Calculated properties

According to HISS, normal Si-O bond near the interface of a-SiO2 on a-InGaZnO4 (0.1 Å into the amorphous InGaZnO4 from interface 2, total charge 0, reaction: Si-O + H2 → Si-H + H-O) (remark: one path at one site in one model; an end point may not be fully relaxed; the path dips below its start; not checked against measurements) has an energy of the initial state with respect to the neutral site plus free H2 of 0.26 eV.